Computed values

With DFT-PBEsol, we obtain for CoF6Ru (R-3, No. 148) (at 3 GPa) a near-Fermi-level density of states (DOS, window half-width ≈ 0.2 eV) of 0.787 states/eV per atom, a spin polarization near the Fermi level of -99.53 % and a largest single-site spin moment (m_max) of 2.711 μ_B.
With DFT-HSE06, we obtain for Co2PtNi (I4/mmm) (-1% biaxial strain in the (100) plane) a near-Fermi-level density of states (DOS, window half-width ≈ 0.2 eV) of 0.448 states/eV per atom, a spin polarization near the Fermi level of -55.33 %, a largest single-site spin moment (m_max) of 2.295 μ_B, a strain energy E_s of 1.223 meV/atom and an average in-plane stress (σ_xx + σ_yy)/2 (tensile > 0) of -1.408 GPa.
With r2SCAN+SOC, we obtain for AgBaCa2 (P4/mmm, No. 123) a near-Fermi-level density of states (DOS, window half-width ≈ 0.2 eV) of 0.999 states/eV per atom and a mean Fermi velocity ⟨v_F⟩ of 3.146 10⁵ m/s.
Calculations on NbReSSe3 (P3m1) with r2SCAN+D3(BJ) (remark: doubtful: the cells may be in different spin or electronic states, so their differences needn't come from the stated change) yield a near-Fermi-level density of states (DOS, window half-width ≈ 0.2 eV) of 0.562 states/eV per atom and a spin polarization near the Fermi level of -8.27 %.
Calculations on Al6CuRu (Cmmm, No. 65) with WC yield a near-Fermi-level density of states (DOS, window half-width ≈ 0.2 eV) of 0.391 states/eV per atom.
With DFT (LDA), we obtain for GeSi3TaW (Amm2, No. 38) a near-Fermi-level density of states (DOS, window half-width ≈ 0.2 eV) of 0.244 states/eV per atom.
Calculations on HfSi2Ta2Zr (I4mm, No. 107) with SCAN yield a near-Fermi-level density of states (DOS, window half-width ≈ 0.2 eV) of 0.479 states/eV per atom.
Calculations on SSe3Te2Zr3 (P3m1, No. 156) with rev-vdW-DF2 yield a near-Fermi-level density of states (DOS, window half-width ≈ 0.2 eV) of 0.256 states/eV per atom.
With DFT-r2SCAN, we obtain for InHgBi2As2 (Pm) a near-Fermi-level density of states (DOS, window half-width ≈ 0.2 eV) of 0.403 states/eV per atom, an arithmetic mean of the Voigt and Reuss shear moduli of 13.19 GPa, an E_VRH of 35.36 GPa, a Hill-averaged Poisson ratio of 0.341, a longitudinal sound velocity v_l (polycrystalline) of 2.476 km/s and a v_t (polycrystal) of 1.217 km/s.
With DFT-HSE06, we obtain for AgBaMg2Zn (I4mm, No. 107) a near-Fermi-level density of states (DOS, window half-width ≈ 0.2 eV) of 0.618 states/eV per atom.
Calculations on Ba2IrO4 (I4/mmm, No. 139) with LAK yield a near-Fermi-level density of states (DOS, window half-width ≈ 0.2 eV) of 0.505 states/eV per atom.
With DFT-HSE06, we obtain for InTa3 (Pm-3n, No. 223) a near-Fermi-level density of states (DOS, window half-width ≈ 0.2 eV) of 1.053 states/eV per atom.